First-principles data

We ran r2SCAN on intermetallic YSc2Zn6 in #191 and found that its states at the Fermi level is 0.57 per eV per atom.